## Ti2CN (space group P4/mmm)
DFT (r2SCAN) results
density: 5.17 g/cm³
energy above competing phases: 6 meV/atom
cohesive energy: 6.94 eV/atom
states at Fermi level: 0.31 per eV per atom

## Hg3SbF6 (space group P-3m1)
r2SCAN+rVV10 results
density: 7.86 g/cm³
energy above competing phases: 36 meV/atom
cohesive energy: 2.83 eV/atom
states at Fermi level: 0.09 per eV per atom

## Ga2Mg2O5 (space group P21)
DFT (r2SCAN) results
density: 3.76 g/cm³
energy above competing phases: 114 meV/atom
cohesive energy: 5.00 eV/atom

## RuMg3Sc2 (space group P4/mmm)
DFT (r2SCAN) results
density: 3.48 g/cm³
energy above competing phases: -7 meV/atom
cohesive energy: 3.54 eV/atom
states at Fermi level: 0.41 per eV per atom

## YSn4Sb5 (space group R-3m)
DFT (r2SCAN) results
density: 6.61 g/cm³
cohesive energy: 3.18 eV/atom
states at Fermi level: 0.254 per eV per atom

## Hf2GeSiTe2 (space group P-4m2)
r2SCAN+rVV10 results
density: 8.77 g/cm³
energy above competing phases: 4 meV/atom
cohesive energy: 5.33 eV/atom
states at Fermi level: 0.20 per eV per atom

## Rh3SrB2 (space group P6/mmm)
DFT (r2SCAN) results
density: 8.56 g/cm³
states at Fermi level: 0.20 per eV per atom

## Au3V8Li2H7 (space group Cmme)
DFT (PBEsol) results
density: 8.65 g/cm³
states at Fermi level: 0.46 per eV per atom

## δ-CdI2O6
r2SCAN+D4 results
density: 5.46 g/cm³
energy above competing phases: -79 meV/atom
experimental value: CdI2O6 (phase not stated): density = 6.48 g/cm³ (298 K)

## HfMgB4 (space group P6/mmm)
DFT (r2SCAN) results
density: 6.93 g/cm³
energy above competing phases: 29 meV/atom
cohesive energy: 6.07 eV/atom
states at Fermi level: 0.11 per eV per atom

## Au3Li (space group P63/mmc)
DFT (r2SCAN) results
density: 15.16 g/cm³
energy above competing phases: 5 meV/atom
cohesive energy: 3.32 eV/atom
states at Fermi level: 0.18 per eV per atom

## HfSb (space group P63/mmc)
r2SCAN+rVV10 results
density: 10.16 g/cm³
energy above competing phases: 49 meV/atom
cohesive energy: 5.34 eV/atom
states at Fermi level: 0.53 per eV per atom

## BaSr2NiO4 (space group Immm)
r2SCAN+U+rVV10 results
density: 5.81 g/cm³
energy above competing phases: 28 meV/atom

## Al2Ru3B2 (space group Cmmm)
DFT (r2SCAN) results
density: 8.08 g/cm³
energy above competing phases: 81 meV/atom
cohesive energy: 6.01 eV/atom
states at Fermi level: 0.35 per eV per atom

## Si2P6O3F2 (space group P2)
r2SCAN+rVV10 results
density: 2.06 g/cm³
energy above competing phases: 48 meV/atom
cohesive energy: 4.83 eV/atom

## BiSbTeS2 (space group Pnma)
r2SCAN+rVV10 results
density: 5.81 g/cm³
energy above competing phases: 42 meV/atom
cohesive energy: 3.09 eV/atom